We ran r2SCAN+rVV10 shifted to the HSE06 gap on Br6CaPuRb [P-31c, No. 163] and found that its index of refraction at 589 nm for light polarized perpendicular to the c-axis is 1.69 and its index of refraction for c-polarized light (589 nm) is 1.67. We ran r2SCAN shifted to the HSE06 gap+SOC on I2Yb [P-3m1, No. 164] and found that its index of refraction at 589 nm for light polarized perpendicular to the c-axis is 2.26 and its index of refraction for c-polarized light (589 nm) is 1.96. We ran r2SCAN+rVV10 shifted to the HSE06 gap on KHg2VBr8 [P-1] and found that its refractive index at 589 nm in a direction 31° from the b axis is 1.97, its index of refraction at 589 nm along a principal axis tilted 34° from a is 2.05 and its principal refractive index at 589 nm (axis inclined 27° to c) is 2.19. When Mg4MnSTe4 [I-4, No. 82] is calculated with r2SCAN+rVV10 shifted to the HSE06 gap, the index of refraction at 589 nm for light polarized perpendicular to the c-axis is 2.38 and the index of refraction for c-polarized light (589 nm) is 2.37. We ran r2SCAN shifted to the HSE06 gap on N9NbSi2Sr7 [P21/m, No. 11] and found that its principal refractive index at 589 nm (axis inclined 28° to c) is 2.32, its index of refraction at 589 nm along a principal axis tilted 28° from a is 2.40 and its refractive index at 589 nm for light polarized along b is 2.45. When CdNpO6Sr2 [P21/c, No. 14] is calculated with r2SCAN shifted to the HSE06 gap, the principal refractive index at 589 nm (axis inclined 14° to c) is 2.07, the refractive index at 589 nm for light polarized along b is 2.08 and the index of refraction at 589 nm along a principal axis tilted 21° from a is 2.09. When Na3RuO4 [C2/m] is calculated with r2SCAN shifted to the HSE06 gap, the principal refractive index at 589 nm (axis inclined 9° to c) is 2.17, the refractive index at 589 nm for light polarized along b is 2.26 and the principal refractive index at 589 nm (axis close to the bc-plane normal) is 2.29. When C14H19BrO4 [P21, No. 4] is calculated with r2SCAN+rVV10 shifted to the HSE06 gap, the index of refraction at 589 nm along a principal axis tilted 43° from a is 1.62, the principal refractive index at 589 nm (axis inclined 28° to c) is 1.65 and the refractive index at 589 nm for light polarized along b is 1.68.